Computed values

compound, case, method, remark, absolute difference in E_vac between the top and bottom surfaces [eV]
a free-standing (110) film of 8 cation layers cut from monoclinic (P21/c) HfO2, with 4 H2O taken up on each face per 38 Å² cell, PBEsol on r²SCAN+rVV10 geometries, not checked against measurements; some molecules are loosely bound and turn easily; sensitive to the arrangement of H, 0.01
unsupported 6-cation-layer ZrO₂ (010) slab cleaved from the antipolar Pbca phase, "indexed with a = 10.1 Å, b = 5.3 Å, c = 5.1 Å, coverage of 2 H₂O per 51 Å² on each surface", r²SCAN on r²SCAN+rVV10 geometries, not checked against measurements; sensitive to the arrangement of H, 0.00